Calculated properties

[r2SCAN + Boltzmann transport with electron-phonon scattering] CrB-type ZrAl [Cmcm], axes a < c < b (remark: this method missed its lab check on Hall coefficients for a constant mean free path; so anisotropic that a polycrystal's value can lie far from the mean): ordinary weak-field Hall coefficient at 295 K (negative if electron-like) (field along a) = 13.2 ×10⁻¹⁰ m³/C, ordinary weak-field Hall coefficient at 295 K (negative if electron-like) (field along b) = 1.10 ×10⁻¹⁰ m³/C, ordinary weak-field Hall coefficient at 295 K (negative if electron-like) (field along c) = 1.75 ×10⁻¹⁰ m³/C, ordinary weak-field Hall coefficient at 295 K (negative if electron-like) (averaged over directions) = 5.33 ×10⁻¹⁰ m³/C, phonon-limited Hall mobility at 295 K (from the means over directions) = 18 cm²/(V s)
[LAK + Boltzmann transport with a constant mean free path] silver(II) oxide [P4_2/mmc], geometry optimized at the r²SCAN level (remark: the same calculation in r2SCAN missed its lab check): ordinary weak-field Hall coefficient at 295 K (negative if electron-like) (field along a) = -2.15 ×10⁻¹⁰ m³/C, ordinary weak-field Hall coefficient at 295 K (negative if electron-like) (field along c) = 1.43 ×10⁻¹⁰ m³/C, ordinary weak-field Hall coefficient at 295 K (negative if electron-like) (averaged over directions) = -0.953 ×10⁻¹⁰ m³/C
[HSE06 + Boltzmann transport with a constant relaxation time] CuBaP [P6_3/mmc], geometry optimized at the r²SCAN level (remark: the same calculation in r2SCAN missed its lab check on Hall coefficients for a constant mean free path; its Fermi surface is small, so slight doping could change this greatly; the mean Hall coefficient's sign depends on the scattering that is assumed; so anisotropic that a polycrystal's value can lie far from the mean): ordinary weak-field Hall coefficient at 295 K (negative if electron-like) (field along a) = -331 ×10⁻¹⁰ m³/C, ordinary weak-field Hall coefficient at 295 K (negative if electron-like) (field along c) = 2170 ×10⁻¹⁰ m³/C, ordinary weak-field Hall coefficient at 295 K (negative if electron-like) (averaged over directions) = 504 ×10⁻¹⁰ m³/C
[r2SCAN + Boltzmann transport with a constant relaxation time] MgZn2-type Na2K, geometry optimized at the r²SCAN level (remark: this method missed its lab check on Hall coefficients for a constant mean free path; a lower, magnetic state may exist): ordinary weak-field Hall coefficient at 295 K (negative if electron-like) (field along a) = -3.15 ×10⁻¹⁰ m³/C, ordinary weak-field Hall coefficient at 295 K (negative if electron-like) (field along c) = -2.07 ×10⁻¹⁰ m³/C, ordinary weak-field Hall coefficient at 295 K (negative if electron-like) (averaged over directions) = -2.79 ×10⁻¹⁰ m³/C
[r2SCAN + Boltzmann transport with a constant mean free path] Sn6Ru3Ba [Cmcm], r2SCAN-relaxed structure, c < a < b (remark: this method missed its lab check; so anisotropic that a polycrystal's value can lie far from the mean): ordinary weak-field Hall coefficient at 295 K (negative if electron-like) (field along a) = -4.36 ×10⁻¹⁰ m³/C, ordinary weak-field Hall coefficient at 295 K (negative if electron-like) (field along b) = 6.43 ×10⁻¹⁰ m³/C, ordinary weak-field Hall coefficient at 295 K (negative if electron-like) (field along c) = 18.6 ×10⁻¹⁰ m³/C, ordinary weak-field Hall coefficient at 295 K (negative if electron-like) (averaged over directions) = 6.91 ×10⁻¹⁰ m³/C
[HSE06 + Boltzmann transport with a constant mean free path] Pt3Zr5 [P6_3/mcm], geometry optimized at the r²SCAN level (remark: the same calculation in r2SCAN missed its lab check; may not be converged; so anisotropic that a polycrystal's value can lie far from the mean): ordinary weak-field Hall coefficient at 295 K (negative if electron-like) (field along a) = 2.61 ×10⁻¹⁰ m³/C, ordinary weak-field Hall coefficient at 295 K (negative if electron-like) (field along c) = -4.04 ×10⁻¹⁰ m³/C, ordinary weak-field Hall coefficient at 295 K (negative if electron-like) (averaged over directions) = 0.394 ×10⁻¹⁰ m³/C
[HSE06 + Boltzmann transport with a constant mean free path] InPd2Lu2 [P4/mbm], geometry optimized at the r²SCAN level (remark: the same calculation in r2SCAN missed its lab check): ordinary weak-field Hall coefficient at 295 K (negative if electron-like) (field along a) = -1.86 ×10⁻¹⁰ m³/C, ordinary weak-field Hall coefficient at 295 K (negative if electron-like) (field along c) = -10.6 ×10⁻¹⁰ m³/C, ordinary weak-field Hall coefficient at 295 K (negative if electron-like) (averaged over directions) = -4.76 ×10⁻¹⁰ m³/C
[r2SCAN + Boltzmann transport with electron-phonon scattering] fluorite-type Sn2Pt (remark: this method missed its lab check on Hall coefficients for a constant mean free path): ordinary weak-field Hall coefficient at 295 K (negative if electron-like) = 2.47 ×10⁻¹⁰ m³/C, phonon-limited Hall mobility at 295 K = 21 cm²/(V s)